Within r2SCAN+D3(BJ), VW4S9Te [R3m] is found to have an E_f of -0.89 eV/atom.
Within DFT-LDA, CdAlPS [R3m] is found to have an E_f of -0.67 eV/atom.
Within DFT (PBEsol), Ni5CoCu4Bi2 [Cm] is found to have an E_f of 0.17 eV/atom.
MnFeRhGe [F-43m] was studied in PET-OMat-S (machine-learned potential), where its E_f equals -0.25 eV/atom.
Within AM05, LaPdPb [P-6m2] is found to have an E_f of -0.70 eV/atom.
Within DFT (PBEsol), TiAu4 [I4/m] is found to have an E_f of -0.33 eV/atom.
V6NiP [P3] was studied in DFT (PBEsol), where its E_f equals -0.43 eV/atom.
Ba3SnTe3S [Cm] was studied in r2SCAN meta-GGA, where its E_f equals -1.66 eV/atom.
Pt5NiSb [P4/mmm] was studied in DFT-LDA (remark: doubtful: it includes the strain energy of another functional's geometry), where its E_f equals -0.11 eV/atom.
Within r2SCAN meta-GGA, Pb4SSe2Te [P4mm] is found to have an E_f of -0.60 eV/atom.
Within r2SCAN+D3(BJ), ReMo2S3Se3 [P3m1] is found to have an E_f of -0.68 eV/atom.
Within PET-OMat-S (machine-learned potential), ordered In0.4Al0.6As0.6Sb0.4 [Imm2] is found to have an E_f of -0.25 eV/atom.
SrLaZnNbO6 [P1] was studied in WC (remark: doubtful: it includes the strain energy of another functional's geometry), where its E_f equals -2.91 eV/atom.
Within rev-vdW-DF2, Sb7PS12 [Pm] is found to have an E_f of -0.35 eV/atom.
Within SevenNet-0 (machine-learned potential), Nb4W2RhCu [R-3m] is found to have an E_f of -0.05 eV/atom.
Within LAK, U2Nb [P6/mmm] is found to have an E_f of 0.03 eV/atom.